DFT results

crystal	symmetry	method	remark	total-energy difference E − E(ordered I-42m) [meV atom⁻¹]
orthorhombic ZnCu2GeTe4	Aem2	BLYP	doubtful: it includes the strain energy of another functional's geometry	0.514